Formula  Symmetry  System  Method  Remark  Electron work function [eV]
SrNi2Ga2  P4/nmm  (100) surface, 6.3 Å film  r2SCAN meta-GGA  -  3.52
La2PdAl2(001)  C2/m  9.2 Å film  rev-vdW-DF2  doubtful: the cells may differ in a second way, such as a distortion that only some of them made, so their differences needn't come from the stated change  2.97
SrCa2Zn2Si2(11-20)  R-3m  6.3 Å film  GGA-PBEsol  -  3.49
V7W2Mo2(100)  C2/m  5.4 Å film  HSE06 hybrid DFT  -  3.44